W2MoSi6 [Fmmm], (001) surface, 13.6 Å film by revPBE => E_vac − E_F 4.35 eV
Ta2C, (10-10) film, roughly 11 Å in thickness, outermost Ta sites occupied by Mo by DFT (PBEsol) => E_vac − E_F 3.71 eV
rock salt VC [Fm-3m], (001) surface plane, film 4.1 angstroms in thickness by DFT (PBEsol) => E_vac − E_F 4.01 eV; vs experimental value: VC (Fm-3m): work function = 3.85 eV (298 K)
HfSn3Te4S4, sheet by DFT (PBEsol) (remark: doubtful) => E_vac − E_F 5.28 eV
Ni3In2Bi2 [C2/m], (110) surface plane, film 7.9 angstroms in thickness by DFT (r2SCAN) => E_vac − E_F 4.24 eV
Ga2TeSe, neutral Ga_Se in a sheet, simulation box of 36 atoms by DFT (PBEsol) (remark: doubtful) => E_vac − E_F 4.92 eV
L10 MnGa, (110) surface plane, film 13.4 angstroms in thickness by DFT (PBEsol) => E_vac − E_F 4.66 eV
VRuN [I-4m2], (100) surface, 10.1 Å film by DFT (r2SCAN) => E_vac − E_F 4.18 eV
Fe5CoNi2 [Cmm2], (010) surface plane, film 9.6 angstroms in thickness by DFT (PBEsol) => E_vac − E_F 4.92 eV
CoCu2Ti [P4mm], (110) surface plane, film 8.6 angstroms in thickness by DFT (PBE) => E_vac − E_F 4.34 eV
Ge2P2Te [P-3m1], sheet, thickness 1 layer by DFT-LDA => E_vac − E_F 5.02 eV
PdTiMoS6 [Cm], sheet, N = 2 layers by PBE+D3(BJ) (remark: doubtful) => E_vac − E_F 5.63 eV